Ti2Mo3S10 [Cm], wavelength: 633, thickness: 10
functional: r2SCAN, from the optical spectrum
free-carrier plasma frequency ω<sub>p</sub>: 1.43 eV

tetragonal Mg<sub>8</sub>SiTe [No. 99]
functional: r2SCAN, from the optical spectrum
free-carrier plasma frequency ω<sub>p</sub>: 5.77 eV

monoclinic Ac<sub>2</sub>Mo<sub>3</sub>Si<sub>4</sub> [No. 14]
functional: r2SCAN, from the optical spectrum
free-carrier plasma frequency ω<sub>p</sub>: 1.93 eV

tetragonal LiMg<sub>2</sub>Ga [No. 139]
functional: r2SCAN, from the optical spectrum
free-carrier plasma frequency ω<sub>p</sub>: 5.69 eV

tetragonal Li<sub>2</sub>MgPb<sub>3</sub> [No. 123], wavelength: 413, thickness: 10
functional: r2SCAN, from the optical spectrum
free-carrier plasma frequency ω<sub>p</sub>: 8.30 eV

tetragonal CaScIr<sub>5</sub>P<sub>2</sub> [No. 123], wavelength: 450, thickness: 10
functional: PBEsol, from the optical spectrum
free-carrier plasma frequency ω<sub>p</sub>: 4.04 eV

orthorhombic LiNiB [No. 63]
functional: r2SCAN, from the optical spectrum
free-carrier plasma frequency ω<sub>p</sub>: 4.25 eV

tetragonal LuOs<sub>2</sub>Ge<sub>2</sub> [No. 139]
functional: r2SCAN, from the optical spectrum
free-carrier plasma frequency ω<sub>p</sub>: 4.31 eV